r²SCAN with HSE06 band edges run on ordered In1.5Al0.5O3 [R-3, rhombohedral], N_{O}, 18f site, fractional coordinates 0.02, 0.2, 0.4 (remark: further charges may be stable) finished: unpaired-spin count for q = +3 = 0.00, unpaired-spin count for q = +1 = 2, unpaired-spin count for q = 0 = 1, unpaired-spin count for q = -1 = 0.00
r²SCAN with HSE06 band edges run on pyroxene CaGe2O6Zn, V_{Ge} finished: unpaired-spin count for q = -4 = 0.00
r²SCAN+rVV10 with HSE06 band edges run on AsCsSe2 [Pbca, orthorhombic], V_{Se}, Wyckoff position 8c at (0.14, 0.03, 0.42) (remark: further charges may be stable) finished: unpaired-spin count for q = +1 = 1, unpaired-spin count for q = 0 = 0.00
r²SCAN with HSE06 band edges run on Nb9O21(PO4) [I-4], N on O's site, site 8g at 0.05 0.12 -0.0 (remark: By its imaginary polar vibration the perfect crystal would distort at 0 K, and these numbers are for the undistorted form) finished: unpaired-spin count for q = +3 = 0.00, unpaired-spin count for q = +2 = 1, unpaired-spin count for q = +1 = 0.00, unpaired-spin count for q = -1 = 0.00
r²SCAN with HSE06 band edges run on La2ScAlO6 (lanthanum scandium aluminum oxide) [P21/c, monoclinic], Mg_{La} finished: unpaired-spin count for q = +1 = 0.00, unpaired-spin count for q = 0 = 1, unpaired-spin count for q = -1 = 0.00
r²SCAN with HSE06 band edges run on luzonite-type InGa3P4 [P-43m], interstitial Ga (remark: further charges may be stable) finished: unpaired-spin count for q = +3 = 0.00, unpaired-spin count for q = +2 = 1, unpaired-spin count for q = +1 = 0.00
r²SCAN with HSE06 band edges run on MgHgSi2P4 [I-4], Li on Mg's site finished: unpaired-spin count for q = 0 = 1, unpaired-spin count for q = -1 = 0.00
r²SCAN with HSE06 band edges run on alpha-triphosphorus pentanitride [C2/c, monoclinic], C_{N}, 8f site, fractional coordinates 0.14, 0.36, 0.9 finished: unpaired-spin count for q = +1 = 0.00, unpaired-spin count for q = 0 = 1, unpaired-spin count for q = -1 = 0.00
r²SCAN+rVV10 with HSE06 band edges run on Ge4Se9 [Pca21, orthorhombic], Sb_{Se}, 4a (0.15, 0.34, 0.48) finished: unpaired-spin count for q = +1 = 0.00, unpaired-spin count for q = 0 = 1, unpaired-spin count for q = -1 = 0.00
r²SCAN+rVV10 with HSE06 band edges run on Ga2TeSe2 [I41md], N on Se's site (remark: further charges may be stable) finished: unpaired-spin count for q = 0 = 1, unpaired-spin count for q = -1 = 0.00
r²SCAN+rVV10 with HSE06 band edges run on PdSe2 (palladium diselenide) [P21/c, monoclinic], Br_{Se} (remark: further charges may be stable) finished: unpaired-spin count for q = 0 = 1, unpaired-spin count for q = -1 = 0.00
r²SCAN with HSE06 band edges run on B6Ba3O16Si2 [P-1, triclinic], Si_{B}, on the 2i (0.32, 0.76, 0.3) site finished: unpaired-spin count for q = +1 = 0.00, unpaired-spin count for q = -1 = 0.00, unpaired-spin count for q = -2 = 1, unpaired-spin count for q = -3 = 0.00
r²SCAN with HSE06 band edges run on Sr2ZnPdO5 (strontium zinc palladium oxide) [Cmc21, orthorhombic], V_{Pd} finished: unpaired-spin count for q = +1 = 1, unpaired-spin count for q = 0 = 2, unpaired-spin count for q = -1 = 1, unpaired-spin count for q = -2 = 0.00, unpaired-spin count for q = -4 = 0.00
r²SCAN+rVV10 with HSE06 band edges run on PrOBr (praseodymium oxybromide) [P4/nmm, tetragonal], V_{O} (remark: further charges may be stable) finished: unpaired-spin count for q = +2 = 0.00, unpaired-spin count for q = +1 = 1, unpaired-spin count for q = 0 = 0.00
r²SCAN with HSE06 band edges run on Pb6B10O21 [P-1], F on O's site, site 2i at 0.45 0.78 0.47 finished: unpaired-spin count for q = +1 = 0.00, unpaired-spin count for q = 0 = 1, unpaired-spin count for q = -1 = 0.00
r²SCAN+rVV10 with HSE06 band edges run on HfI4 [C2/c], Ta on Hf's site finished: unpaired-spin count for q = +1 = 0.00, unpaired-spin count for q = 0 = 1, unpaired-spin count for q = -1 = 2
r²SCAN+rVV10 with HSE06 band edges run on WS2 (tungsten disulfide) [P-6m2, hexagonal], S_{W}, Wyckoff position 2h (1/3, 2/3, 0.32) (remark: further charges may be stable) finished: unpaired-spin count for q = 0 = 0.00, unpaired-spin count for q = -1 = 1, unpaired-spin count for q = -2 = 0.00
r²SCAN+rVV10 with HSE06 band edges run on CsNaTe (cesium sodium telluride) [P4/nmm, tetragonal], Sb_{Te} finished: unpaired-spin count for q = +1 = 2, unpaired-spin count for q = 0 = 1, unpaired-spin count for q = -1 = 0.00
r²SCAN with HSE06 band edges run on La2Ti2SiO9 [C2/m], Ti vacancy, site 4g at 0 0.24 0 finished: unpaired-spin count for q = +3 = 1, unpaired-spin count for q = +2 = 0.00, unpaired-spin count for q = +1 = 1, unpaired-spin count for q = -1 = 1, unpaired-spin count for q = -2 = 0.00, unpaired-spin count for q = -3 = 1
r²SCAN+rVV10 with HSE06 band edges run on GaSe (gallium selenide) [C2/m, monoclinic], N_{Se}, on the 4i (0.34, 0, 0.32) site finished: unpaired-spin count for q = 0 = 1, unpaired-spin count for q = -1 = 0.00
r²SCAN with HSE06 band edges run on CaAg2O4 (calcium silver oxide) [I41/a, tetragonal], Ca_{i} (remark: further charges may be stable) finished: unpaired-spin count for q = +2 = 0.00, unpaired-spin count for q = +1 = 1, unpaired-spin count for q = 0 = 0.00
r²SCAN with HSE06 band edges run on CaO6Si2Zn clinopyroxene, Li_{Zn} (remark: further charges may be stable) finished: unpaired-spin count for q = 0 = 1, unpaired-spin count for q = -1 = 0.00
r²SCAN with HSE06 band edges run on InNbO4 [C2/m], Ni on Nb's site finished: unpaired-spin count for q = -3 = 2
r²SCAN with HSE06 band edges run on brannerite-type zinc metavanadate [C2/m, monoclinic], vanadium-on-Zn antisite defect finished: unpaired-spin count for q = +3 = 0.00, unpaired-spin count for q = +2 = 1, unpaired-spin count for q = +1 = 2, unpaired-spin count for q = 0 = 3